Computed values

Formula & Symmetry & Case & Theory & Remark & Formation enthalpy [eV] \\
\hline
monoclinic ordered SnS$_{0.2}$Te$_{0.8}$ & C2/m & neutral missing Sn atom (v$_{Sn}$) (site 2 of 3), 30-atom cell, from the pure elements & GGA-PBEsol & - & 0.78 \\
orthorhombic IrIn$_{3}$ & Cmcm & neutral missing Ir atom (v$_{Ir}$), 24-atom cell, In-rich & GGA-PBEsol & - & 0.28 \\
trigonal HfZrTi$_{4}$N$_{6}$ & P3m1 & neutral N self-interstitial (N$_{i}$), 48-atom cell, from the pure elements & PET-OMAD-S (machine-learned potential) & - & 4.02 \\
Heusler HfCu2Al & Fm-3m & neutral Al vacancy, 32-atom cell, from the pure elements & GAM & - & 3.90 \\
trigonal Zr$_{3}$CoPtNiAl$_{3}$ & P3 & neutral missing Zr atom (v$_{Zr}$), 27-atom cell, from the pure elements & PET-OMat-S (machine-learned potential) & - & 3.27 \\
MoIrSi & Pnma & neutral Mo-on-Ir antisite, 24-atom cell, from the pure elements & r²SCAN-L & doubtful: it includes the strain energy of another functional's geometry & 1.42 \\
tetragonal ordered Na$_{0.5}$Li$_{0.5}$BaH$_{3}$ & P4/mmm & neutral antisite Ba on the Li sublattice (Ba$_{Li}$), 40-atom cell, from the pure elements & GGA-PBEsol & - & 3.21 \\
trigonal Sc$_{7}$Hf$_{2}$ & P$\bar{3}$1m & neutral missing Sc atom (v$_{Sc}$) (next to 6 Hf and 6 Sc), 27-atom cell, Sc-rich & GGA-PBEsol & - & 2.21 \\
tetragonal Au$_{2}$AgIn$_{2}$Sn & P$\bar{4}$m2 & neutral antisite In on the Ag sublattice (In$_{Ag}$), 24-atom cell, from the pure elements & r²SCAN & doubtful & -0.89 \\
tetragonal Pb$_{7}$SeTe$_{6}$ & I4/mmm & neutral antisite Te on the Pb sublattice (Te$_{Pb}$) (site 2 of 4), 28-atom cell, from the pure elements & HSE06 & doubtful: it includes the strain energy of another functional's geometry & 1.72 \\
trigonal Co$_{2}$AlGe$_{2}$ & P$\bar{3}$m1 & neutral missing Al atom (v$_{Al}$), 30-atom cell, from the pure elements & r²SCAN & doubtful: it includes the strain energy of another functional's geometry & 2.24 \\
tetragonal HfRhPtZn & I$\bar{4}$m2 & neutral antisite Pt on the Zn sublattice (Pt$_{Zn}$), 32-atom cell, from the pure elements & r²SCAN+SOC & doubtful: it includes the strain energy of another functional's geometry & -0.10 \\
MgCd2ZnO4 & Cm & neutral Zn vacancy (site 1 of 2), 32-atom cell, from the pure elements & PET-OMat-S (machine-learned potential) & - & 5.29 \\
orthorhombic Ca$_{6}$Zn$_{5}$Ga & Cmmm & neutral missing Ca atom (v$_{Ca}$) (next to 1 Ga and 7 Zn), 36-atom cell, from the pure elements & GGA-PBEsol & - & 1.60 \\
tetragonal CrNbCN & P4/mmm & neutral missing C atom (v$_{C}$), 32-atom cell, from the pure elements & r²SCAN & doubtful: it includes the strain energy of another functional's geometry & 0.69 \\
Hf4AuZnC2 & P-6m2 & neutral Zn-on-Hf antisite (site 1 of 2), 32-atom cell, from the pure elements & r²SCAN+SOC & doubtful: it includes the strain energy of another functional's geometry & 2.93 \\